Formula  Symmetry  Method  Result
Hf2CoIr  P4/mmm  DFT (r2SCAN)  magnetic moment at the Ir site 0.17 μ_B
FeNi6As  P4/mmm  DFT (r2SCAN)  magnetic moment at the Fe site 3.24 μ_B; magnetic moment at the As site 0.06 μ_B
Sc6CoSn2  P-62m  DFT (r2SCAN)  magnetic moment at the Co site 0.61 μ_B; magnetic moment at the Sn site -0.05 μ_B
CoIr2Zn  R3m  DFT (r2SCAN)  magnetic moment at the Co site 2.13 μ_B
Ba2FeTiO6  Fm-3m  r2SCAN+U  magnetic moment at the Ti site 0.05 μ_B
namansilite (NaMnSi2O6)  -  r2SCAN+U  magnetic moment at the Mn site 3.34 μ_B
RbCrS2  R-3m  DFT (r2SCAN)  magnetic moment at the Cr site 2.86 μ_B; magnetic moment at the S site -0.08 μ_B
VNi15In4  P4/mmm  DFT (r2SCAN)  magnetic moment at the V site -0.10 μ_B
Ni3RhPt2  P4/mmm  DFT (r2SCAN)  magnetic moment at the Rh site 0.99 μ_B; magnetic moment at the Pt site 0.36 μ_B
TiCoNiGa  F-43m  DFT (r2SCAN)  magnetic moment at the Ti site 0.04 μ_B; magnetic moment at the Co site 1.41 μ_B; magnetic moment at the Ni site 0.61 μ_B
YCrSnO6  Cc  r2SCAN+U  magnetic moment at the Cr site 1.06 μ_B
CsTiSnBr6  C2  r2SCAN+U+rVV10  magnetic moment at the Ti site 0.88 μ_B